Simulation summary

HSE06+D3(BJ) gives N substituting for S (site 2 of 3) in Ta3MoS6Se2 (Imm2) (1 in 12) a substitution energy of 1.65 eV. HSE06 gives Au replacing Ag in AgCuFe$_2$O$_4$ (P$\bar{6}$m2, #187) (1 in 4) (remark: doubtful: it includes the strain energy of another functional's geometry) a substitution energy of 0.13 eV. PET-MAD-S 1.6 (machine-learned potential) gives Rh replacing Zr (6-fold site) in hexagonal ZrO (1 in 18) a substitution energy of 4.49 eV. HSE06 predicts that Ga substituting for Hg in Ag2HgSnSSe3 (Cm) (1 in 4) (remark: doubtful: it includes the strain energy of another functional's geometry) has a substitution energy of -0.26 eV. r²SCAN gives Pt replacing Si in akimotoite (MgSiO$_3$) (1 in 8) a substitution energy of 7.44 eV. GGA-PBEsol gives N substituting for S (next to 2 S) in KTlS3 (Cc) (1 in 18) a substitution energy of 1.99 eV. r²SCAN predicts that Ag replacing Ir (site 1 of 2) in RuIr$_2$Co (I$\bar{4}$m2, #119) (1 in 16) (remark: doubtful: it includes the strain energy of another functional's geometry) has a substitution energy of 0.53 eV. LDA gives Li replacing Ta in baddeleyite-type TaNO (1 in 8) (remark: doubtful: it includes the strain energy of another functional's geometry) a substitution energy of 6.84 eV. mBEEF predicts that S replacing Se in Li$_4$SeO$_5$ (C2/c, #15) (1 in 4) (remark: doubtful: it includes the strain energy of another functional's geometry) has a substitution energy of -1.52 eV. r²SCAN+rVV10 gives Ba replacing K in KHgC$_2$N$_2$I (Cmcm, #63) (1 in 6) (remark: doubtful) a substitution energy of -0.64 eV. HSE06 gives C replacing N in Hf$_5$Zr$_2$N$_2$ (C2/m, #12) (1 in 8) (remark: doubtful: it includes the strain energy of another functional's geometry) a substitution energy of 1.74 eV. HSE06 predicts that Ga replacing Hg (site 1 of 2) in MgCd$_2$Hg$_2$Te$_5$ (Cm, #8) (1 in 6) (remark: doubtful) has a substitution energy of 0.59 eV. HSE06 predicts that Al replacing In (next to 8 In, 2 La and 2 Y) in LaYIn$_6$ (P4/mmm, #123) (1 in 24) has a substitution energy of 0.36 eV. r²SCAN gives Si replacing In (site 2 of 2) in Ti$_{12}$AgIn$_3$ (P4/mmm, #123) (1 in 6) a substitution energy of -1.12 eV. PET-OMat-S (machine-learned potential) predicts that La replacing Ca in CaGa$_4$ (I4/mmm, #139) (1 in 9) has a substitution energy of -0.69 eV. LDA predicts that Te replacing Br in NaBrF$_2$ (P6$_3$/mmc, #194) (1 in 8) (remark: doubtful: the cell's symmetry or starting geometry may have kept it from a lower structure) has a substitution energy of 0.72 eV. LDA gives Zr replacing Ti in orthorhombic CaTiO$_3$ (Pnma, #62) (1 in 8) (remark: doubtful: it includes the strain energy of another functional's geometry) a substitution energy of -0.13 eV. PET-MAD-S 1.6 (machine-learned potential) predicts that Pd replacing Au in Ni$_2$AuSn$_4$ (R$\bar{3}$m, #166) (1 in 4) has a substitution energy of -0.60 eV. r²SCAN+rVV10 gives Ga replacing Bi (site 1 of 2) in triclinic BiTaO$_4$ (1 in 4) a substitution energy of -0.74 eV. PET-MAD-S 1.6 (machine-learned potential) predicts that Hg substituting for Cd in Rb2K2CdBi2 (R-3m) (1 in 4) has a substitution energy of -0.07 eV. PET-OMAD-S+D3(BJ) (machine-learned potential) gives Ca replacing Ba in Ba$_2$BiI (R$\bar{3}$m, #166) (1 in 14) a substitution energy of 0.35 eV. MACE-MPA-0 (machine-learned potential) predicts that Bi replacing Mn in LaMn$_2$SiN (Cmcm, #63) (1 in 12) (remark: not the ground state) has a substitution energy of 2.59 eV. r²SCAN predicts that Zn replacing In in Sc$_2$InC (R$\bar{3}$m, #166) (1 in 7) has a substitution energy of 0.95 eV. r²SCAN gives Bi replacing Te (site 2 of 2) in Pt$_3$SSe$_3$Te$_2$ (Cm, #8) (1 in 12) (remark: doubtful: it includes the strain energy of another functional's geometry) a substitution energy of 0.11 eV.